[one-shot HSE06 on r²SCAN+rVV10 orbitals and geometries] unsupported (111) nanosheet of 5 cation layers taken from the cubic P-43m polymorph of ZrO2, bare, held to its symmetry (remark: not checked against measurements; keeps its phase only while its symmetry is held; the k-mesh can miss a band edge): electron affinity (from the bulk band edge, face with the higher vacuum level) = 2.53 eV, electron affinity (from the bulk band edge, face with the lower vacuum level) = 2.45 eV
[HSE06 on r²SCAN+rVV10 geometries] isolated slab with 6 metal-atom layers built from bulk ferroelectric Pca21 Hf0.5Zr0.5O2 in the (010) orientation, polar axis c, Hf and Zr in alternate planes, with 2 HF taken up on each face per 27 Å² cell (remark: not checked against measurements; sensitive to the arrangement of H; the k-mesh can miss a band edge): electron affinity (from the bulk band edge, mean of both faces) = 3.07 eV
[one-shot HSE06 on r²SCAN+rVV10 orbitals and geometries] unsupported (001) nanosheet comprising 6 cationic layers of t-HfO2 (P42/nmc), indexed on a 3.6 × 3.6 × 5.2 Å cell, with 2 NH3 taken up on each face per 25 Å² cell (remark: not checked against measurements; it may have no barrier to the lower form; sensitive to the arrangement of H; only metastable; the k-mesh can miss a band edge): electron affinity (from the bulk band edge, mean of both faces) = -1.00 eV
[r²SCAN+rVV10] a free-standing (100) film of 8 cation layers cut from rock salt (Fm-3m) GaN, bare (remark: not checked against measurements; the k-mesh can miss a band edge): electron affinity (from the bulk band edge, mean of both faces) = 3.77 eV
[r²SCAN+rVV10] 6-cation-layer α-Al2O3(11-20) slab (corundum, R-3c) in vacuum, indexed on a 4.8 × 4.8 × 13.0 Å cell, with 2 HCl taken up on each face per 36 Å² cell (remark: not checked against measurements; sensitive to the arrangement of H; the k-mesh can miss a band edge): electron affinity (from the bulk band edge, mean of both faces) = 1.69 eV
[one-shot HSE06 on r²SCAN+rVV10 orbitals and geometries] free-standing wurtzite (P6_3mc) ZnO(11-20) slab with 10 cation layers, in-plane lattice relaxed, with areas as cut, bare (remark: not checked against measurements; the k-mesh can miss a band edge): electron affinity (from the bulk band edge, mean of both faces) = 4.74 eV
[r²SCAN+rVV10] a free-standing (10-10) film of 6 cation layers cut from wurtzite (P63mc) AlN, 2×1 cell, with 3 H2O taken up on each face per 31 Å² cell (remark: not checked against measurements; some molecules are loosely bound and turn easily; sensitive to the arrangement of H; the k-mesh can miss a band edge): electron affinity (from the bulk band edge, mean of both faces) = 1.54 eV
[one-shot HSE06 on r²SCAN+rVV10 orbitals and geometries] a free-standing (100) film of 2 cation layers cut from brookite (Pbca) TiO2, indexed on a 9.2 × 5.4 × 5.1 Å cell, bare (remark: not checked against measurements; the film left that phase as it relaxed, and what it became depends on the search; one-shot gaps come out too wide in this compound; the k-mesh can miss a band edge): electron affinity (mean of both faces) = 3.82 eV, calculated band gap (counting any surface states) = 5.55 eV